Calculated properties

| Compound | System | Method | Remark | Migration barrier into a neighboring Ni vacancy [eV] |
|---|---|---|---|---|
| aluminum in place of an nickel atom in amorphous Ni55W45 | mean over sites | PBEsol on r²SCAN geometries | not checked against measurements; a learned potential made the glass; only 1 site gave a value; sites were chosen for an easy hop of the host's atom | 0.05 |
| molybdenum in place of an nickel atom in amorphous Ni50Ta50 | mean over sites | DFT-r2SCAN | not checked against measurements; a learned potential made the glass; only 1 site gave a value; sites were chosen for an easy hop of the host's atom | 2.22 |
| antimony in place of an nickel atom in amorphous Zr61Ni39 | mean over sites | RPBE on r²SCAN geometries | not checked against measurements; a learned potential made the glass; some hops end in hardly any well; only 2 sites gave a value; sites were chosen for an easy hop of the host's atom | 0.14 |